Computed values

| formula | space group | functional | result |
|---|---|---|---|
| UNiZn | P-62m | r2SCAN | shortest Ni–Zn bond length 2.53 Å; shortest U–Ni bond length 2.80 Å |
| Hf3 Pd4 Si4 | Immm | r2SCAN | shortest Pd–Si bond length 2.38 Å; shortest Hf–Si bond length 2.79 Å |
| Ta14 V1 | P4_2/mnm | r2SCAN | shortest Ta–Ta bond length 2.63 Å; shortest Ta–V bond length 2.69 Å |
| Si1 Ta3 Te6 | Pnma | r2SCAN+rVV10 | shortest Si–Te bond length 2.69 Å; shortest Ta–Si bond length 2.71 Å; shortest Ta–Te bond length 2.74 Å |
| I2 K4 O1 | I4/mmm | r2SCAN+rVV10 | shortest K–O bond length 2.56 Å; shortest K–I bond length 3.55 Å |
| Rh1 Zn3 | P6_3/mmc | r2SCAN | shortest Rh–Zn bond length 2.65 Å; shortest Zn–Zn bond length 2.65 Å |
| Hf1 S4 Ti1 | P2/m | r2SCAN+rVV10 | shortest Ti–S bond length 2.44 Å; shortest Hf–S bond length 2.52 Å |
| Al1 La2 Rh2 | Cmce | r2SCAN | shortest Rh–Al bond length 2.54 Å; shortest La–Rh bond length 2.86 Å |
| Au1 Ga4 Pd1 Y2 | Amm2 | r2SCAN | shortest Ga–Ga bond length 2.54 Å; shortest Pd–Ga bond length 2.64 Å; shortest Au–Ga bond length 2.69 Å; shortest Y–Pd bond length 2.95 Å; shortest Y–Au bond length 2.98 Å |
| C34 Co1 O4 | R-3m | r2SCAN+rVV10 | shortest C–O bond length 1.14 Å; shortest C–C bond length 1.39 Å; shortest Co–C bond length 1.75 Å |
| Cu4 La1 Rh2 | I4/mmm | r2SCAN | shortest Cu–Cu bond length 2.46 Å; shortest Rh–Rh bond length 2.57 Å; shortest La–Cu bond length 2.81 Å |
| Fe10 La1 Y1 | Pmmm | r2SCAN | shortest Fe–Fe bond length 2.45 Å; shortest Y–Fe bond length 2.98 Å; shortest La–Fe bond length 3.03 Å |